Calculated properties

With optB88-vdW//rev-vdW-DF2, we obtain for the Mo(CH₃)I₃* + H* → MoI₃* + CH₄* step on the (110) surface of Mo (remark: this method puts whole depositions too far uphill; a bond is so stretched that an adsorbate may be little more than its pieces) a reaction energy (each species adsorbed separately) of 0.20 eV. Calculations on cyclo[C(C(CH₂)₂)CH(O)CHC(CH)CHCH]* → cyclo[C(C(CH₂)₂)CH(O)CHC(C)CHCH]* + H* on Ru(0001) with r2SCAN+rVV10//rev-vdW-DF2 (remark: not checked against measurements) yield a reaction energy (each species adsorbed separately) of -0.30 eV. With r2SCAN+rVV10, we obtain for the reaction O-H* + Ti(NMe2)4 → O-Ti(NMe2)3* + HNMe2 (Ti(NMe2)4 = tetrakis(dimethylamido)titanium) at a full inhibitor layer of acetic acid (bound by AcOH + OH* → C2H3O2* + H2O; 3.4 per nm²), less one molecule per cell, on amorphous SiO₂ with 4.1 OH/nm² (surface cell area 1.45 nm²) (remark: not checked against measurements; one patch of a glass that a learned potential made; the slab has a lower form) a reaction energy (from the separated reactants to the adsorbed products) of -1.71 eV. With rev-vdW-DF2, we obtain for AlH₂(CH₃)(ads) → AlH₂(ads) + CH₃(ads) on mixed-terminated (Al/Co) CoAl(110) (remark: this method puts whole depositions too far uphill) a reaction energy (each species adsorbed separately) of 0.59 eV.